## BaO6SnSrZr (F-43m, No. 216)
DFT-r2SCAN results
density: 6.24 g/cm3
E_hull (compound itself excluded from the hull): 20 meV/atom
cohesive energy of the solid: 6.02 eV atom⁻¹

## CrH5N2 (C2/c, No. 15)
DFT-r2SCAN results
density: 2.08 g/cm3
E_hull (compound itself excluded from the hull): 15 meV/atom
cohesive energy of the solid: 3.46 eV atom⁻¹

## HfP2S6 (Fdd2)
DFT-r2SCAN results
density: 2.88 g/cm3
E_hull (compound itself excluded from the hull): -49 meV/atom
cohesive energy of the solid: 4.23 eV atom⁻¹

## rubidium nickel fluoride Rb3NiF6 (I4/m, No. 87)
r2SCAN+U results
density: 3.98 g/cm3

## niobium nickel arsenide NbNiAs2 (Pnma, No. 62), no spin
DFT-r2SCAN results
density: 8.11 g/cm3
cohesive energy of the solid: 4.75 eV atom⁻¹
density of states at the Fermi level: 0.376 per eV per atom

## strontium niobium molybdenum oxide Sr2NbMoO6 (P21/c, No. 14)
DFT-r2SCAN results
density: 5.89 g/cm3
E_hull (compound itself excluded from the hull): 1 meV/atom
cohesive energy of the solid: 6.19 eV atom⁻¹

## lithium nickel osmium oxide LiNiOsO4 (Imma, No. 74)
r2SCAN+U results
density: 6.97 g/cm3
density of states at the Fermi level: 0.116 per eV per atom

## AlHSe (C2/c, No. 15)
r2SCAN+rVV10 results
density: 3.93 g/cm3
E_hull (compound itself excluded from the hull): -19 meV/atom
cohesive energy of the solid: 3.53 eV atom⁻¹

## Br4NaNbO (P1, No. 1)
r2SCAN+rVV10 results
density: 4.03 g/cm3
E_hull (compound itself excluded from the hull): 26 meV/atom
cohesive energy of the solid: 3.99 eV atom⁻¹

## Y2FeNi6 intermetallic (R-3m, No. 166)
DFT-r2SCAN results
density: 7.65 g/cm3
E_hull (compound itself excluded from the hull): 20 meV/atom
cohesive energy of the solid: 4.83 eV atom⁻¹
density of states at the Fermi level: 0.56 per eV per atom

## uranium copper phosphide UCuP2 (I4/mmm, No. 139)
DFT-r2SCAN results
density: 8.85 g/cm3
E_hull (compound itself excluded from the hull): 16 meV/atom
cohesive energy of the solid: 4.83 eV atom⁻¹
density of states at the Fermi level: 0.65 per eV per atom
expt.: UCuP2 (tetragonal): density 9.01 g/cm³

## Br5OPS (P21/m, No. 11)
r2SCAN+D4 results
density: 3.25 g/cm3
E_hull (compound itself excluded from the hull): 72 meV/atom